Computed values

Mg$_{6}$ThO$_{8}$ in P4/nmm, tetragonal by r²SCAN+U => shear modulus of elasticity 101 GPa, Young's modulus of elasticity 250 GPa
Co5Ir2Pd8 in P-1 by r2SCAN => shear modulus of elasticity 83 GPa, Young's modulus of elasticity 217 GPa
Bi2MgS4 in Fd-3m by r²SCAN+rVV10 => shear modulus of elasticity 20 GPa, Young's modulus of elasticity 53 GPa
ThNiCu in Pnma, orthorhombic by PBEsol => shear modulus of elasticity 33 GPa, Young's modulus of elasticity 90 GPa
Gd3LuTi4O14 in R-3m by r2SCAN => shear modulus of elasticity 108 GPa, Young's modulus of elasticity 275 GPa
Li2CuPSe4 in I-4 by r2SCAN => shear modulus of elasticity 17 GPa, Young's modulus of elasticity 43 GPa
RbLuZr$_{2}$O$_{6}$ in R-3, rhombohedral by r2SCAN => shear modulus of elasticity 30 GPa, Young's modulus of elasticity 77 GPa
Sr$_{2}$Ti$_{2}$Sb$_{2}$OF$_{2}$ in I4/mmm, tetragonal by r2SCAN => shear modulus of elasticity 44 GPa, Young's modulus of elasticity 110 GPa
Bi$_{16}$Se$_{3}$ in R-3m, rhombohedral by r²SCAN+D4 => shear modulus of elasticity 14 GPa, Young's modulus of elasticity 37 GPa
TiCu$_{2}$Si$_{2}$ in I4/mmm, tetragonal by r2SCAN => shear modulus of elasticity 58 GPa, Young's modulus of elasticity 154 GPa
W25Mo3GeAs in P4mm by r2SCAN => shear modulus of elasticity 157 GPa, Young's modulus of elasticity 399 GPa
Zn$_{6}$InAl$_{8}$Sb$_{9}$Te$_{6}$ in C2, monoclinic by r²SCAN+rVV10 => shear modulus of elasticity 28 GPa, Young's modulus of elasticity 70 GPa
SiBCP in R3m, rhombohedral by r²SCAN+rVV10 => shear modulus of elasticity 175 GPa, Young's modulus of elasticity 402 GPa
Ca$_{2}$MgIr$_{2}$ in P4/mbm, tetragonal by r2SCAN => shear modulus of elasticity 35 GPa, Young's modulus of elasticity 91 GPa
NiAl2O4 in P1 by r²SCAN+U => shear modulus of elasticity 102 GPa, Young's modulus of elasticity 264 GPa
Na$_{8}$La$_{10}$N$_{2}$S$_{17}$ in Cm, monoclinic by r2SCAN => shear modulus of elasticity 27 GPa, Young's modulus of elasticity 67 GPa
Ti$_{2}$Cr$_{2}$C$_{3}$ in C2/m, monoclinic by r2SCAN => shear modulus of elasticity 138 GPa, Young's modulus of elasticity 335 GPa
C15b LuMgNi$_{4}$ by r2SCAN => shear modulus of elasticity 69 GPa, Young's modulus of elasticity 178 GPa
WGaSn in P4/nmm by r2SCAN => shear modulus of elasticity 88.1 GPa, Young's modulus of elasticity 221 GPa
Mn2Co3Sb4 in P42/m by r2SCAN => shear modulus of elasticity 25 GPa, Young's modulus of elasticity 66 GPa
Nd$_{2}$IrAg in P2$_{1}$/m, monoclinic by r2SCAN => shear modulus of elasticity 22 GPa, Young's modulus of elasticity 59 GPa
Pd$_{3}$Te in I-4, tetragonal by r2SCAN => shear modulus of elasticity 12 GPa, Young's modulus of elasticity 34 GPa
Hf$_{3}$Pt$_{2}$CuInSn$_{2}$ in Imm2, orthorhombic by r2SCAN => shear modulus of elasticity 71 GPa, Young's modulus of elasticity 182 GPa
ScCo$_{2}$ in P6$_{3}$/mmc, hexagonal by r2SCAN => shear modulus of elasticity 20 GPa, Young's modulus of elasticity 58 GPa